First-principles data

hybrid DFT (HSE06) run on tetragonal BaTiO3, Ni_i defect (remark: the perfect host is probably unstable at 0 K; a lower state may be missing; this method missed its lab check on levels) finished: zero-phonon line for hole capture in charge state +1 = 2.73 eV, Franck–Condon shift for hole capture at charge +1 = 1.44 eV, average phonon energy for hole capture in charge state +1 = 63 meV, S (Huang–Rhys, lower bound) for h⁺ capture at q = +1 = 22.7, classical energy barrier for hole capture by multiphonon emission at charge +1 = 0.29 eV, peak photon energy emitted if hole capture by the +1 charge state is radiative = 1.29 eV
harmonic transition-state theory on r2SCAN+rVV10//rev-vdW-DF2 run on the reaction CCHCC* → CHC* + C2* on Si-terminated PtSi(011) (axes b < a < c) (remark: the same calculation in rev-vdW-DF2 missed its lab check on barriers) finished: decadic logarithm of the forward rate coefficient in s⁻¹ at 200 °C = -8.6, decadic logarithm of the forward rate coefficient in s⁻¹ at 300 °C = -4.7, decadic logarithm of the forward rate coefficient in s⁻¹ at 400 °C = -2.0, log₁₀(k_−1/s⁻¹), reverse step, per site with θ = 1 for each reacting adsorbate, T = 300 °C = 5.2
r2SCAN+rVV10 run on V_O near an interface of HfO2/SiO2/Si(001), 0.3 Å into the Si from interface 1, the upper (001) face of Si against SiO2, total charge 0, reaction: Si-Si + HF → Si-F + H-Si (remark: one path at one site in one model; not checked against measurements) finished: initial-state energy relative to the isolated neutral site and gas-phase HF = -0.08 eV, E_TS relative to neutral site + HF(g) = 1.11 eV, final-state energy relative to the isolated neutral site and gas-phase HF = -0.55 eV
RPBE//rev-vdW-DF2 run on CH2CCH* → CHCCH* + H* on Mo(321) finished: E_a from the adsorbed reactant = 0.58 eV
PBEsol on rescaled r2SCAN geometries run on MoSi2 [I4/mmm], free-standing 0.59 nm thick (101) film, 6 atomic layers, both faces Si-terminated and cut 0.99 Å above the next Mo layer, with 7.4 Cl atoms/nm² adsorbed in an ordered layer on the top face, 300 K, current along [010] (remark: not checked against measurements; the adsorbed atoms are so close that they probably repel and overlap) finished: ballistic-limit G/W (chemical potential shift Δμ = -0.2 eV) = 3.22 G₀/nm, ballistic-limit G/W (chemical potential shift Δμ = -0.1 eV) = 3.18 G₀/nm, ballistic-limit G/W (chemical potential shift Δμ = +0.1 eV) = 3.11 G₀/nm, ballistic-limit G/W (chemical potential shift Δμ = +0.2 eV) = 3.31 G₀/nm
r2SCAN+rVV10 on rescaled r2SCAN geometries run on V [Im-3m], one hydrogen atom captured by a single vacancy, equilibrium vacancies, 1 bar H2, compound formation excluded (remark: not checked against measurements; run without spin, though r2SCAN would give the crystal moments) finished: common logarithm of the equilibrium H-to-host atom ratio in solid solution at 100 °C = -27.8, common logarithm of the equilibrium H-to-host atom ratio in solid solution at 400 °C = -16.6, common logarithm of the equilibrium H-to-host atom ratio in solid solution at 800 °C = -11.4
RPBE//rev-vdW-DF2 run on WO(OH)Cl2 adsorbed on Si-terminated t-WSi2(112) (remark: the same calculation in rev-vdW-DF2 missed its lab check; the surface itself rearranges) finished: formation energy (reference phases: W(s), HCl(g), H2O(g), H2(g)) = -1.87 eV
HSE06 on r2SCAN geometries run on O1 Zn1 [P63mc], Na interstitial at the (10-10) IDB* inversion domain boundary, net charge +1 e (remark: not checked against measurements) finished: E_seg at the most favorable fault site, negative for attraction to the fault = -0.763 eV
rev-vdW-DF2 with spin-orbit coupling run on stack of α-In2Se3-type Ga2Se3 (fourfold side down), α-In2Se3-type Ga2Se3 (fourfold side up) and α-In2Se3-type Ga2Se3 (fourfold side down) (bottom to top) in AbBcA BcAaB AbBcA stacking, stacking written from the bottom layer up, anion sites capitalized (remark: not checked against measurements) finished: wavefunction weight on layer 2 from the bottom at the conduction band edge E_c = 42 %, wavefunction weight on layer 3 from the bottom at the conduction band edge E_c = 33 %
transition-state theory on HSE06-D3(BJ)//r2SCAN+rVV10 run on a-Si3N4 with an areal density of 4.3 per nm² for NH2 and 4.3 per nm² for NH, reaction N-[C2H6ClSi]* + Ru(EtCp)2 → N-Ru(EtCp)* + [C2H6ClSi]EtCp (Ru(EtCp)2 = bis(ethylcyclopentadienyl)ruthenium) at a full inhibitor layer of dichlorodimethylsilane (bound by SiMe2Cl2 + H* → SiC2H6Cl* + HCl; 2.6 per nm²), less one molecule per cell,, surface cell area 1.16 nm², p = 10 Pa (remark: not checked against measurements; from a constrained structure, not a true saddle; its edge-sharing tetrahedra may be unusually reactive; one patch of a glass that a learned potential made; the final products' energy is unknown; the slab has a lower form; with estimated vibrations) finished: log10 of the site-normalized net reaction rate in s⁻¹ at 150 °C, with competing channels neglected = -63.8, log10 of the site-normalized net reaction rate in s⁻¹ at 250 °C, with competing channels neglected = -51.9, log10 of the site-normalized net reaction rate in s⁻¹ at 350 °C, with competing channels neglected = -43.8
ωB97M-V/SMD//B3LYP-D4 run on fourth transition state in the aqueous cleavage of the Al-O bond of Al(OH)2(H2O)-OSi(OH)3 (a cluster model of a silicate of Al) by HF2⁻, 3 further explicit waters, etchant at 1 mol/L, a path on which the metal first binds the new group; at this point: Al-O breaks finished: Al–O(leaving group) Wiberg bond index = 0.13, IAO-derived charge of the aluminum center = 1.56 e, net atomic charge of the leaving O from IAO population analysis = -0.89 e
ωB97M-V//PBE0-D3(BJ) run on gas-phase reaction Zr(NMe2)3(OiPr) → Zr(NMe2)2(OiPr) + NMe2 (remark: not checked against measurements) finished: enthalpy of bond dissociation at 298 K = 366.3 kJ mol⁻¹, Gibbs free energy of reaction at 298 K and 1 bar = 309 kJ mol⁻¹, Gibbs free energy of reaction at 500 K and 1 bar = 269 kJ mol⁻¹, Gibbs free energy of reaction at 700 K and 1 bar = 230 kJ mol⁻¹